HSE06 at r2SCAN's lattice run on m-HfO2, S_O-Ca_Hf associate, charge state +4, 3-fold coordinated O site, C1 symmetry (remark: the structure may be metastable in r2SCAN) finished: mean S–O distance (defect S to 3 O neighbours) = 1.544 Å